DFT results

## hydroxylated monoclinic HfO2(-111), with 2.3 terminal OH and 2.3 bridging OH per nm², reaction Ru(dmbd)(CO)3 → Ru(dmbd)(CO)2* + CO (neutral ligand's displacement; dmbd = 2,3-dimethylbutadiene), 1.31 nm² cell
r2SCAN+rVV10 results
zero-point energy correction to the activation energy from the adsorbed state: -0.06 eV
zero-point energy correction to the transition-state energy relative to the separated reactants: -0.05 eV
change in the pre-reaction adsorption energy on including ZPE: 0.01 eV
change in zero-point energy from the separated reactants to the separated products: -0.07 eV

## GaN(0001), with three Cl for every four top Ga atoms, ligand transfer Cl* + Hacac → acac* + HCl, which hands acac to a top Ga atom (originally bonded to 3 N and 2 Cl), 1.05 nm² cell
r2SCAN+rVV10 results
remark: other bonds change too; the polar slab has an unscreened field
zero-point correction to the activation barrier from the adsorbed state: -0.09 eV
zero-point energy correction to the transition-state energy, relative to the separated reactants: -0.09 eV
ΔE_ZPE for the reaction, from isolated reactants to isolated products: -0.14 eV

## (101̄0)-oriented AlN with one Al–OH bond per surface Al and one N–H bond per surface N, etch step *Al + *NH2 + HCl(g) → *Al-Cl + NH3(g) (HCl turning NH2 into NH3; once the site has reacted with 1 HCl), periodic slab with a lateral area of 0.93 nm²
r2SCAN+rVV10 results
remark: the path doesn't form the gaseous product; the surface is metastable, as it has a lower form
ZPE correction to the activation energy from the adsorbed state: -0.09 eV
ZPE correction to the transition-state energy relative to the separated reactants: -0.04 eV

## bare α-quartz SiO₂(0001) reconstructed into surface Si–O–Si bridges, etch step (*O)3SiF + HF(g) + NH3(g) → (*O)2SiF2 + *OH + NH3(g) (HF breaking the Si-O back bond, with NH3 as the proton's relay; once the site has reacted with 1 HF), periodic slab with a lateral area of 1.44 nm²
r2SCAN+rVV10 results
ZPE correction to the activation energy from the adsorbed state: -0.04 eV
ZPE correction to the transition-state energy relative to the separated reactants: 0.12 eV
vibrational zero-point term in the energy of co-adsorption of both unreacted molecules: 0.16 eV
ZPE(separated products) − ZPE(separated reactants): 0.09 eV

## clean anatase TiO₂(101) surface, etch step CF3I(g) → CF3 (on 1 O and 1 Ti) + I (on 1 Ti) (CF3I breaking its C-I bond), periodic slab with a lateral area of 1.16 nm²
r2SCAN+rVV10 results
ZPE correction to the activation energy from the adsorbed state: -0.04 eV
ZPE correction to the transition-state energy relative to the separated reactants: -0.02 eV
ZPE(adsorbed reactant state) − ZPE(separated reactants): 0.02 eV
ZPE correction to the reaction energy (separated reactants → product): 0.04 eV

## GaAs(110) (clean surface), etch step *AsH2 + *AsH → *As + AsH3(g) (AsH3 forming from AsH2 and a neighbouring AsH; once the site has reacted with 3 HBr), periodic slab with a lateral area of 1.35 nm²
r2SCAN+rVV10 results
remark: the initial surface may have a lower form
zero-point energy correction to the activation energy: -0.07 eV

## otherwise H-terminated InN(0001), reaction GeH4(g) + NH2* → NH(GeH3)* + H2(g) (exchange with a surface group; the two bonds swap partners) at a surface In atom, 0.75 ML H coverage, H on an adjacent In, 1.30 nm² surface cell
r2SCAN+rVV10 results
remark: the saddle may be that of another motion; the surface rearranged as it relaxed
ΔZPE(Ea) from an intermediate state: -0.14 eV
zero-point energy correction to the transition-state energy relative to the separated reactants: -0.09 eV

## W(110), with half a layer of O in threefold hollows (2×1), reaction H2S → SH* + H* (dissociative adsorption), 1.13 nm² cell
r2SCAN+rVV10 results
zero-point energy correction to the activation energy from the adsorbed state: -0.05 eV
zero-point energy correction to the transition-state energy relative to the separated reactants: 0.03 eV
change in the pre-reaction adsorption energy on including ZPE: 0.09 eV
zero-point energy correction to the reaction energy from the separated reactants to the product: 0.03 eV

## GaF3(01-12) at its fivefold site, ligand transfer F* + SiCl(CH3)3 → Cl* + SiF(CH3)3, which hands Cl to a top Ga atom (originally bonded to 5 F), 2.01 nm² cell
r2SCAN+rVV10 results
zero-point correction to the activation barrier from the adsorbed state: -0.02 eV
zero-point energy correction to the transition-state energy, relative to the separated reactants: -0.01 eV
ZPE contribution to the adsorption energy of the unreacted adsorbed state: 0 eV

## bare In0.5Ga0.5As(110), etch step CH3Cl(g) → CH3 (on 1 As) + Cl (on 1 In) (CH3Cl breaking its C-Cl bond), 1.46 nm² cell
r2SCAN+rVV10 results
remark: the alloy is an ordered stand-in
ZPE correction to the activation energy from the adsorbed state: -0.04 eV
ZPE correction to the transition-state energy relative to the separated reactants: -0.01 eV
ZPE(adsorbed reactant state) − ZPE(separated reactants): 0.03 eV
ZPE correction to the reaction energy (separated reactants → product): 0.01 eV

## (110) surface of ZnF₂, ligand transfer F* + HCOOH → HCOO* + HF, which hands HCOO to a top Zn atom (originally bonded to 5 F), lateral cell area of 1.65 nm²
r2SCAN+rVV10 results
zero-point correction to the activation barrier from the adsorbed state: -0.08 eV
zero-point energy correction to the transition-state energy, relative to the separated reactants: -0.06 eV
ZPE contribution to the adsorption energy of the unreacted adsorbed state: 0.02 eV

## hydroxylated bixbyite In₂O₃(111) with 3.4 bridging OH/nm², reaction O-H* + SiH3(NiPr2) → O-SiH3* + HNiPr2 (first ligand exchange), 1.78 nm² slab cell
r2SCAN+rVV10 results
remark: the saddle may be that of another motion
zero-point energy correction to the activation energy from the adsorbed state: 0.03 eV
zero-point energy correction to the transition-state energy relative to the separated reactants: 0.04 eV